First-principles data

We ran r²SCAN+rVV10 on a surface N atom (bonded to 2 Si, and to Hf of the adsorbate; level with the adsorbate-free surface's top heavy atom) beside reacted Hf(NMe2)4 (split into C6H17HfN3 (on N and Si), H (on N) and C2H6N (on Si)) on clean β-Si3N4(10-10) surface (adsorbate coverage of 0.76 per nm²) (remark: other products may be lower) and found that its minimum N–Si bond length is 1.70 Å, its largest bonded N–Si distance is 1.72 Å and its d(N–Hf_ads) is 2.06 Å.

When a surface Pt atom (bonded to H and 9 Pt, and to Si of the adsorbate; 0.1 Å above the adsorbate-free surface's top heavy atom; one of 3 alike) beside reacted Si2H6 (split into 2 × SiH (on Pt) and 4 × H (on Pt)) on clean Pt(111) surface (adsorbate coverage of 0.94 per nm²) is calculated with r²SCAN ΔSCF on r²SCAN+rVV10 geometries (remark: its lab check passed, but had no case like this; other products may be lower), the Pt 4f7/2 BE (vs. E_F, one-point calibration to experiment) is 71.70 eV, the Pt 4f7/2 core-level shift with respect to the substrate line is 0.64 eV, the initial-state contribution to the Pt 4f7/2 core-level shift relative to the substrate peak is 0.16 eV and the core-hole screening contribution to the Pt 4f7/2 BE shift relative to the substrate signal is 0.48 eV.

We ran r²SCAN on the F_O-Y_Hf associate in ferroelectric orthorhombic HfO2 (energetically preferred configuration in each charge state) (remark: not checked against measurements) and found that its (0/-2) level relative to the valence band maximum is 4.82 eV, its ∂(ε(0/-2) − E_VBM)/∂P is 14 meV/GPa and its pressure dependence of the (0/-2) level depth below E_C, d(E_C − E_T)/dP is -3 meV/GPa.

We ran rev-vdW-DF2 on the splitting of surface-bound AlI3 into surface-bound AlI2 and I on the Al/Rh-terminated (110) face of RhAl already carrying 3.0 CH2CHCH2 adsorbates per square nanometer (lateral cell area: 1.01 nm²) (remark: this method missed its lab check on clean surfaces' barriers; no saddle, and the path may rise further) and found that its peak energy of the proposed reaction pathway with respect to the adsorbed reactant is 0.82 eV and its E_max of the proposed path vs. gas-phase reactant is -1.54 eV.

We ran r²SCAN on the Si_Ru substitution at the CSL Σ7 (321)[-111] symmetric tilt boundary in RuAl (CsCl structure) (Ru substitutional site, 2.2 Å off the boundary plane, 1 solute/1.00 nm²) (remark: not checked against measurements) and found that its solute binding energy relative to a substitutional site in bulk RuAl, negative if bound is -0.60 eV.

When the reaction O-H* + O-SiMe(OMe)2* → (O)2SiMe(OMe)* + MeOH (later ligand exchange; following O-H* + SiMe(OMe)3 → O-SiMe(OMe)2* + MeOH; the grafted Si is bonded to one O of the surface) on OH-covered a-SiO2 with 4.1 OH sites per nm² (lateral cell size 1.45 nm²) is calculated with HSE06-D3(BJ)//r²SCAN+rVV10 (remark: not checked against measurements; one patch of a glass that a learned potential made), the reaction energy ΔE with the products at infinite separation is 0.69 eV, the reaction energy to the adsorbed products, before desorption is 0.35 eV and the ΔE for desorption of the volatile product is 0.34 eV.

When the Bi_Y defect in trigonal YOF is calculated with r²SCAN with HSE06 band edges (remark: such peaks were too low in GaN), the vertical emission energy for radiative electron capture by the +1 state is 4.26 eV.

When CH2C(CH)CH2* dissociation into CH2CCH* and CH2* on the Hf/N-terminated HfN(100) surface is calculated with harmonic transition-state theory on optB88-vdW//rev-vdW-DF2 (remark: the same calculation in rev-vdW-DF2 missed its lab check on barriers), the log10 k_fwd (s⁻¹) at 200 °C is -3.7, the log10 k_fwd (s⁻¹) at 300 °C is -0.7, the log10 k_fwd (s⁻¹) at 400 °C is 1.4 and the log₁₀(k_−1/s⁻¹), reverse step, per site with θ = 1 for each reacting adsorbate, T = 300 °C is 3.9.

We ran PBEsol on Hf hopping between interstitial positions in bromellite (BeO) (path: the lowest for long-range travel within one plane, charge +4) (remark: not checked against measurements) and found that its migration energy ΔE_m is 2.01 eV.

We ran r²SCAN+rVV10 on antipolar orthorhombic (Pbca) Hf0.25Zr0.75O2 doped with 12.5 cat.% Sc, charge-compensated by oxygen vacancies on 3.12% of the O sites (zero pressure, one Zr21Hf7Sc4O62 SQS) (remark: not checked against measurements) and found that its energy relative to the polar orthorhombic Pca2_1 phase is -7.5 meV per formula unit.

We ran r²SCAN on ZnO in the P63mc structure containing 5.9×10²⁰ boron impurities per cubic centimeter on 1.39% of the zinc lattice positions (periodic charge-neutral doping, pristine r2SCAN lattice constants, SOC not included) (remark: not checked against measurements) and found that its band velocity at E_F normalised to the undoped value after correction for band folding by the dopant array is 0.99, its Fermi-surface spectral weight of the unfolded band is 97 %, its boron admixture in the band at the Fermi energy is 0.3 % and its wavefunction weight of the undoped band on the replaced atom at k_F is 0.6 %.

We ran r²SCAN on the Hf_Zr-N_O associate in monoclinic ZrO2 [P21/c, monoclinic] (charge +4, at a 3-fold site of O, C1 symmetry, local vibrational mode: the highest of 2) (remark: its lab check passed, but had no case like this) and found that its ν_harm is 1117 cm^-1 and its harmonic LVM frequency (defect nitrogen as ¹⁵N instead of ¹⁴N) is 1095 cm^-1.

We ran r²SCAN+rVV10 on r²SCAN geometries on amorphous AlN with one added Ir atom (net charge +2, Fermi energy at midgap, cell average over ground-state sites) (remark: not checked against measurements; a learned potential made the glass; charge or spin leaves the guest in some cells) and found that its E_sol vs. bulk Ir is 4.05 eV and its solution energy relative to a free Ir atom is -3.52 eV.

We ran r²SCAN-D4/SMD//B3LYP-D4 on the aqueous cleavage of the Si-O bond of Si(CH3)2-O in the ring Si(CH3)2O(SiH2O)2 (a cluster model of a low-k organosilicate) by HF with H3O⁺ (3 further explicit waters, etchant at 1 mol/L, its parts already together, direct path with no adduct) (remark: this method missed its lab check) and found that its reactant-complex free energy at 25 °C, referenced to the free reactants is 32.8 kJ/mol, its Gibbs energy at 25 °C of the activated complex (formation of Si–F, rupture of Si–O, 3 hydrogen transfers) taking the separated reactants as zero is 83.5 kJ/mol and its ΔG(separated reactants → product complex) at 25 °C is 1.9 kJ/mol.

When the Ag_Mg defect in rocksalt MgO (charge +1, spin 1, about Oh symmetry, nucleus: O with 5 Mg at 2.11 to 2.13 Å and 1 Ag at 2.15 Å, 2.15 Å from the atom with the most spin, mean of 6 alike) is calculated with DD-PBE0 on HSE06 geometries, the ¹⁷O hyperfine coupling (A_xx + A_yy + A_zz)/3 is -27.9 MHz, the ¹⁷O dipolar hyperfine coupling T (A∥ = a_iso + 2T) is -16.8 MHz, the ¹⁷O quadrupole coupling constant is -4.73 MHz and the spin density integrated over the atom's Voronoi cell is 0.188 electrons.

We ran r²SCAN+rVV10 on the reaction Zr(hfac)* + F* + Hhfac(g) → Zr(hfac)2* + HF(g) at a top Zr atom (originally bonded to 6 F; already out on the surface, 6.4 Å from its lattice site) on fluorinated (-111) surface of monoclinic ZrO2 with 18.0 F atoms per nm² (1.33 nm² cell of a rebuilt version of the surface) (remark: not checked against measurements; crowded by its periodic images; the last uptake includes an O atom's return to its site; the surface has many rebuilt forms, and lower ones may exist; the surface is metastable, as it has a lower form) and found that its energy of reaction for ligand uptake is -0.74 eV.

We ran HSE06 on the Zr_Y-Zr_Y associate in cubic Y2O3 (charge -1, spin 1/2, on the Y site with 6 O at a mean 2.28 Å and the Y site with 6 O at a mean 2.28 Å, about C1 symmetry, nucleus: Zr with 6 O at 2.10 to 2.81 Å, part of the defect, 3.49 Å from the atom with the most spin) (remark: not checked against measurements) and found that its quadrupole interaction constant eQV_zz/h for zirconium-91 is -55.8 MHz and its quadrupolar asymmetry parameter η_Q is 0.29.

We ran r²SCAN on a Zn atom (bonded to 4 O; 3.92 Å from the defect) at an O vacancy holding one H (charge -1; as H on metal; the missing O was bonded to 2 In, 1 Ga and 1 Zn; nearest metals In at 2.0 Å, In at 2.2 Å, Zn at 2.5 Å, Ga at 3.0 Å and Zn at 3.1 Å) in amorphous In-Ga-Zn oxide (In:Ga:Zn = 2:1:3) (remark: not checked against measurements; a learned potential made the glass; metals trap two of the electrons, and in HSE06 such forms are almost never as stable as charge +1; without the cell's charged background, about 0.2 eV higher per unit of positive charge; with the core hole its sign may differ) and found that its Zn 1s binding energy shift in the initial-state approximation, relative to the Zn mean in the pristine film is -0.49 eV and its defect-induced initial-state shift in the Zn 1s binding energy of the same atom is -0.10 eV.

When HCOOH(ads) → HCO(ads) + OH(ads) on F-covered Ir(211), initial F coverage 12.8 atoms nm⁻² (lateral cell area: 1.09 nm²) is calculated with optB88-vdW//rev-vdW-DF2 (remark: the same calculation in rev-vdW-DF2 missed its lab check on clean surfaces' barriers; the layer rearranges into a higher form than its reference, and a lower one may exist; the barrier may be too high, as the path starts above the reactants' lowest state), the reverse activation energy relative to the separately adsorbed products is 0.83 eV.

We ran r²SCAN with HSE06 band edges on the Ir_Al defect in tetragonal InAlP2 [P-4m2, tetragonal] (remark: spin-orbit coupling matters here, and is left out; less sure for a partly filled d or f shell; a charge may not be stable; a lower state may be missing) and found that its (+2/+1) level relative to the valence band maximum is 0.28 eV and its (+2/+1) level's depth below the conduction band minimum is 1.99 eV.

When the etch step (*Ge)2(*GeH)Ge(NH2) + H2O(g) → (*Ge)2Ge(NH2)(OH) + *GeH2 (H2O breaking the Ge-Ge dimer bond) on H-terminated Ge(100)-(2×1) (one H per dimer atom) (1.28 nm² slab model) is calculated with transition-state theory on HSE06-D3(BJ)//r²SCAN+rVV10 (remark: r2SCAN+rVV10 missed its lab check on barriers), the decadic logarithm of the barrier-crossing frequency per vacant site in s⁻¹ from the gas at 1 Torr and 25 °C is -13.2, the decadic logarithm of the barrier-crossing frequency per vacant site in s⁻¹ from the gas at 1 Torr and 250 °C is -6.3, the decadic logarithm of the barrier-crossing frequency per vacant site in s⁻¹ from the gas at 1 Torr and 600 °C is -2.5, the log10 of the elementary-step rate constant in s⁻¹ from the adsorbed state at T = 25 °C is -9.0, the log10 of the elementary-step rate constant in s⁻¹ from the adsorbed state at T = 250 °C is 0.3 and the log10 of the elementary-step rate constant in s⁻¹ from the adsorbed state at T = 600 °C is 5.2.

We ran r²SCAN on a Zn atom (bonded to 4 O; 3.87 Å from the defect) at an O vacancy (charge 0; the missing O was bonded to 1 Ga and 3 Zn; nearest metals Zn at 1.4 Å, Zn at 1.8 Å, Zn at 1.9 Å, Ga at 3.0 Å and Zn at 3.4 Å) in amorphous oxide of Ga and Zn in the atomic ratio 1:5 (remark: not checked against measurements; a learned potential made the glass; includes a lasting rearrangement of the glass; with the core hole its sign may differ) and found that its Zn 1s binding energy shift in the initial-state approximation, relative to the Zn mean in the pristine film is -0.59 eV and its defect-induced initial-state shift in the Zn 1s binding energy of the same atom is 0.03 eV.

When SrTiO3 (perovskite, 8 f.u. cell, 1 Pb in place of Sr) (stress-free, space group R3, pseudocubic axes a ≤ b ≤ c, single domain at 0 K and fixed strain) is calculated with r²SCAN+rVV10 with PBEsol's Born charges and ε∞ (remark: this method missed its lab check; a very soft mode makes the permittivity uncertain along one axis; the cell is polar, so this may be a frozen ferroelectric's response; omits the quantum motion that keeps real SrTiO3 non-polar), the minimum principal static relative permittivity is 134, the second-largest eigenvalue of the total (electronic + ionic) dielectric tensor is 300 and the largest principal static dielectric constant is 300.

We ran LAK on r²SCAN geometries on a Zn atom (bonded to 5 O; 3.46 Å from the defect) at an O vacancy (charge 0; the missing O was bonded to 1 In and 2 Ga; nearest metals Ga at 1.7 Å, Ga at 1.8 Å, In at 2.6 Å, In at 3.2 Å and Zn at 3.5 Å) in amorphous In-Ga-Zn oxide (In:Ga:Zn = 2:3:1) (remark: such values missed their lab check; a learned potential made the glass) and found that its ⁶⁷Zn NMR quadrupolar coupling parameter C_Q is -24.2 MHz.

When the Au_Ga defect in beta-Ga2O3 [C2/m, monoclinic] (charge -1, spin 1/2, on the Ga site with 6 O at a mean 2.00 Å, about C1 symmetry, nucleus: O with 3 Ga at 1.85 to 2.05 Å and 1 Au at 2.25 Å, 2.25 Å from the atom with the most spin) is calculated with HSE06, the ¹⁷O A-tensor eigenvalue of smallest magnitude is -46.9 MHz, the principal component of A(¹⁷O) with the second-largest magnitude is -46.9 MHz, the largest-magnitude principal value of the ¹⁷O hyperfine tensor is -93.1 MHz and the core-polarisation term of the isotropic ¹⁷O HFCC is 12.3 MHz.

We ran HSE06 on an In vacancy near the interface of Al2O3 on As-terminated In0.5Ga0.5As(001) (8.4 Å into the In0.5Ga0.5As from interface 2, the lower As-terminated (001) face of In0.5Ga0.5As against Al2O3, at a site bonded to 4 As) (remark: one site in one model; a metastable level; the defect moves or rebonds away from this site; a broken-symmetry spin state; this method missed its lab check) and found that its energy of the 0/-1 transition level relative to the valence-band edge of In0.5Ga0.5As is 0.18 eV, its E_CBM(In0.5Ga0.5As) − ε(0/-1) is 0.34 eV, its (0/-1) charge transition level above the a-Al2O3 VBM is 3.77 eV and its thermodynamic transition level (0/-1), energy below the conduction band minimum of amorphous Al2O3 is 1.67 eV.

We ran rev-vdW-DF2 on an ordered monolayer of the alkyne C20H38 (R-C≡CH → RCC* + ½ H2, R = octadecyl) on bare Rh(111) (5.36 molecules per nm², 1 per cell) (remark: not checked against measurements) and found that its reaction energy per molecule relative to the uncoated surface and gas-phase molecules (negative = favorable) is -3.39 eV, its area-normalised energy of reaction between the uncoated substrate and the vapour (negative when exothermic) is -18.2 eV/nm² and its work function of the bare surface is 5.46 eV.

We ran PBEsol on cubic Ru [Fm-3m, cubic] (pulled along [100] under a steady isostatic pressure of 8 GPa, otherwise free to deform, stress and strain zeroed after pressurization) (remark: past the first instability in r2SCAN) and found that its true stress at 10% tensile strain is 35.2 GPa, its true stress at 12.5% tensile strain is 42.3 GPa, its true stress at 15% tensile strain is 48.2 GPa, its true stress at 17.5% tensile strain is 52.5 GPa, its true stress at 20% tensile strain is 55.4 GPa and its true stress at 22.5% tensile strain is 56.7 GPa.

When an In atom (with a share of the trapped electrons; neighbours O at 2.11, 2.13, 2.15, 2.56 and 2.64 Å; nearest metal Ga at 2.71 Å; 1.66 Å from the defect) at an O vacancy (charge 0; the missing O was bonded to 1 In and 2 Ga; nearest metals Ga at 1.6 Å, In at 1.7 Å, Ga at 1.9 Å, Ga at 3.0 Å and Ga at 3.4 Å) in amorphous oxide of In and Ga in the atomic ratio 1:2 is calculated with r²SCAN (remark: not checked against measurements; a learned potential made the glass; with the core hole its sign may differ), the In 1s binding energy shift in the initial-state approximation, relative to the In mean in the pristine film is 0.52 eV and the defect-induced initial-state shift in the In 1s binding energy of the same atom is 0.23 eV.

We ran HSE06 on the S_Si-Zn_Si associate in diamond cubic Si [Fd-3m, cubic] (charge +1, spin 1/2, about Cs symmetry, nucleus: Si with 4 Si at 2.35 to 2.37 Å, 2.36 Å from the atom with the most spin, mean of 2 alike) (remark: probably depends on the cell's size) and found that its spin density integrated over the atom's Voronoi cell is 0.040 electrons, its local s-channel spin population (PAW-sphere projection) is 0.001 electrons, its p-projected spin magnetization within the atom's PAW sphere is 0.015 electrons and its d-orbital spin population in the atom's PAW sphere is 0.003 electrons.

When an O atom (bonded to 4 Zn; 3.64 Å from the defect) at interstitial H (charge -1; as H on metal; nearest metals Zn at 1.7 Å, Zn at 1.8 Å, Zn at 2.2 Å, Zn at 2.7 Å and Zn at 2.7 Å) in amorphous oxide of In and Zn in the atomic ratio 1:5 is calculated with r²SCAN (remark: such values missed their lab check; a learned potential made the glass; usually not the lowest form at this charge; the sign means little, as η is near 1), the nuclear quadrupole coupling constant C_Q of ¹⁷O is 2.20 MHz and the η_Q is 0.95.

We ran RPBE//rev-vdW-DF2 on SiH3Cl adsorbed on Sc/Si-terminated ScSi(010) (axes c < a < b) (remark: the same calculation in rev-vdW-DF2 missed its lab check on binding energies; some starts fell apart, so it may be short-lived) and found that its free energy of adsorption with harmonic vibrational contributions at 200 °C and 10 Pa is 0.49 eV, its free energy of adsorption with harmonic vibrational contributions at 300 °C and 10 Pa is 0.74 eV and its free energy of adsorption with harmonic vibrational contributions at 400 °C and 10 Pa is 0.98 eV.